DFT-HSE06 gives CdTi2O5 (Cmcm) a calculated smallest direct gap of 4.35 eV.

DFT-r2SCAN predicts that tetragonal SnPd5Tb (P4/mmm) has a V/N of 18 Å³ per atom.

r2SCAN+rVV10 predicts that the (210) surface of half-Heusler LuPtSb (F-43m) has an E_surf of 1.6 J m⁻².

r2SCAN+rVV10 gives orthorhombic HfScNaO4 (Pmc2_1) a ΔH_f of -3.5 eV/atom.